Computed values

Be3(BO3)F3 [Cmc21] by PBEsol, harmonic => softest optical mode frequency at q = 0 in GGA-PBEsol (negative if unstable) 66 cm⁻¹, ω_max(Γ) (PBEsol, no NAC) 1394 cm⁻¹, min ωph(q) over cell-doubling q (PBEsol, < 0 if imaginary) 29 cm⁻¹, most negative phonon frequency (PBEsol, 0 if no imaginary modes) 0 cm⁻¹, highest phonon frequency calculated with PBEsol 1400 cm⁻¹, centroid of the PBEsol phonon density of states 571 cm⁻¹
La(CN2)I [P21/m] by PBEsol, harmonic => softest optical mode frequency at q = 0 in GGA-PBEsol (negative if unstable) 42 cm⁻¹, ω_max(Γ) (PBEsol, no NAC) 2129 cm⁻¹, min ωph(q) over cell-doubling q (PBEsol, < 0 if imaginary) 15 cm⁻¹, most negative phonon frequency (PBEsol, 0 if no imaginary modes) 0 cm⁻¹, highest phonon frequency calculated with PBEsol 2192 cm⁻¹, centroid of the PBEsol phonon density of states 425 cm⁻¹
KClO4 [C2/c] by PBEsol, harmonic => softest optical mode frequency at q = 0 in GGA-PBEsol (negative if unstable) 39 cm⁻¹, ω_max(Γ) (PBEsol, no NAC) 1143 cm⁻¹, min ωph(q) over cell-doubling q (PBEsol, < 0 if imaginary) 6 cm⁻¹, most negative phonon frequency (PBEsol, 0 if no imaginary modes) 0 cm⁻¹, highest phonon frequency calculated with PBEsol 1174 cm⁻¹, centroid of the PBEsol phonon density of states 426 cm⁻¹
AgCa2YSe4 [I4/mmm], element: Ag by PBEsol, harmonic => softest optical mode frequency at q = 0 in GGA-PBEsol (negative if unstable) -31 cm⁻¹, ω_max(Γ) (PBEsol, no NAC) 222 cm⁻¹, min ωph(q) over cell-doubling q (PBEsol, < 0 if imaginary) -54 cm⁻¹, most negative phonon frequency (PBEsol, 0 if no imaginary modes) -54 cm⁻¹, highest phonon frequency calculated with PBEsol 252 cm⁻¹
MnNiP [P4/nmm], element: Ni by PBEsol, harmonic => softest optical mode frequency at q = 0 in GGA-PBEsol (negative if unstable) 153 cm⁻¹, ω_max(Γ) (PBEsol, no NAC) 444 cm⁻¹, min ωph(q) over cell-doubling q (PBEsol, < 0 if imaginary) 89 cm⁻¹, most negative phonon frequency (PBEsol, 0 if no imaginary modes) 0 cm⁻¹, highest phonon frequency calculated with PBEsol 446 cm⁻¹, centroid of the PBEsol phonon density of states 253 cm⁻¹
PbSbO2I [I4mm] by PBEsol, harmonic => softest optical mode frequency at q = 0 in GGA-PBEsol (negative if unstable) 62 cm⁻¹, ω_max(Γ) (PBEsol, no NAC) 387 cm⁻¹, min ωph(q) over cell-doubling q (PBEsol, < 0 if imaginary) 30 cm⁻¹, most negative phonon frequency (PBEsol, 0 if no imaginary modes) 0 cm⁻¹, highest phonon frequency calculated with PBEsol 475 cm⁻¹, centroid of the PBEsol phonon density of states 184 cm⁻¹
PaAs2 [P4/nmm] by PBEsol, harmonic => softest optical mode frequency at q = 0 in GGA-PBEsol (negative if unstable) 68 cm⁻¹, ω_max(Γ) (PBEsol, no NAC) 201 cm⁻¹, min ωph(q) over cell-doubling q (PBEsol, < 0 if imaginary) 44 cm⁻¹, most negative phonon frequency (PBEsol, 0 if no imaginary modes) 0 cm⁻¹, highest phonon frequency calculated with PBEsol 204 cm⁻¹, centroid of the PBEsol phonon density of states 140 cm⁻¹
Tl4V2O7 [P-3m1] by PBEsol, harmonic => softest optical mode frequency at q = 0 in GGA-PBEsol (negative if unstable) 27 cm⁻¹, ω_max(Γ) (PBEsol, no NAC) 883 cm⁻¹, min ωph(q) over cell-doubling q (PBEsol, < 0 if imaginary) 13 cm⁻¹, most negative phonon frequency (PBEsol, 0 if no imaginary modes) 0 cm⁻¹, highest phonon frequency calculated with PBEsol 893 cm⁻¹, centroid of the PBEsol phonon density of states 276 cm⁻¹
Ba2Ti2Ta3O9 [P4/mmm], element: Ti by PBEsol, harmonic => softest optical mode frequency at q = 0 in GGA-PBEsol (negative if unstable) 73 cm⁻¹, ω_max(Γ) (PBEsol, no NAC) 667 cm⁻¹, min ωph(q) over cell-doubling q (PBEsol, < 0 if imaginary) 42 cm⁻¹, most negative phonon frequency (PBEsol, 0 if no imaginary modes) 0 cm⁻¹, highest phonon frequency calculated with PBEsol 759 cm⁻¹, centroid of the PBEsol phonon density of states 316 cm⁻¹
CsCdBr3 [Imma] by PBEsol, harmonic => softest optical mode frequency at q = 0 in GGA-PBEsol (negative if unstable) 14 cm⁻¹, ω_max(Γ) (PBEsol, no NAC) 176 cm⁻¹, min ωph(q) over cell-doubling q (PBEsol, < 0 if imaginary) 13 cm⁻¹, most negative phonon frequency (PBEsol, 0 if no imaginary modes) 0 cm⁻¹, highest phonon frequency calculated with PBEsol 181 cm⁻¹, centroid of the PBEsol phonon density of states 73 cm⁻¹
Li2HfI6 [R3] by PBEsol, harmonic => softest optical mode frequency at q = 0 in GGA-PBEsol (negative if unstable) 43 cm⁻¹, ω_max(Γ) (PBEsol, no NAC) 249 cm⁻¹, min ωph(q) over cell-doubling q (PBEsol, < 0 if imaginary) 24 cm⁻¹, most negative phonon frequency (PBEsol, 0 if no imaginary modes) 0 cm⁻¹, highest phonon frequency calculated with PBEsol 258 cm⁻¹, centroid of the PBEsol phonon density of states 106 cm⁻¹
RbPaSe3 [R-3m], element: Rb by PBEsol, harmonic => softest optical mode frequency at q = 0 in GGA-PBEsol (negative if unstable) 4 cm⁻¹, ω_max(Γ) (PBEsol, no NAC) 265 cm⁻¹, min ωph(q) over cell-doubling q (PBEsol, < 0 if imaginary) -13 cm⁻¹, most negative phonon frequency (PBEsol, 0 if no imaginary modes) -13 cm⁻¹, highest phonon frequency calculated with PBEsol 278 cm⁻¹